Simulation summary

Task: estimate the HSE06+D4 result for monoclinic ordered Mg0.6Zn0.4O (100) (C2/m, No. 12) (8.6 Å thin film).
Answer: electron affinity (EA) 4.85 eV

Q: What does PBE give for Ga substituting for C (site 1 of 3) in C3GeSi6 (Cm) (1 in 9) (remark: doubtful: it includes the strain energy of another functional's geometry)?
A: The substitution energy E_sub is 0.46 eV.

Q: What does LDA give for the (100) surface of D022 TiAl3 (I4/mmm) (7.7 Å film)?
A: The computed Eg is 0.00 eV.
In experiments on bulk TiAl3 (phase not stated), the band gap is 0 eV (metallic, no gap).

Task: estimate the HSE06@PBE result for monoclinic magnesium metagermanate (001) (C2/m, No. 12) (11.9 Å thin film).
Answer: ionization potential (IP) 8.48 eV

Task: estimate the r²SCAN result for Ta substituting for Hf in C15 HfZn2 (Fd-3m) (12.5% Ta).
Answer: length of lattice vector a 7.247 Å, average distance from the impurity site to the 16 nearest atoms 3.013 Å and change in cell volume per atom -1.212 %

Q: What does r²SCAN give for cubic intermetallic Au2AgSn (Fm-3m, No. 225)?
A: The average volume per atom is 19.3 Å³ per atom.

Task: estimate the MACE-MPA-0 (machine-learned potential) result for orthorhombic Cd3SSeTe (Imm2, No. 44).
Answer: lowest optical phonon frequency at Γ (imaginary shown as negative) 35.04 cm⁻¹

Task: estimate the PBEsol result for hexagonal tantalum indium selenide TaInSe2 (P-6m2, No. 187).
Answer: average DOS within approximately ±0.2 eV of the Fermi level 0.371 states/eV per atom and mean magnitude of the group velocity on the Fermi surface 4.901 10⁵ m/s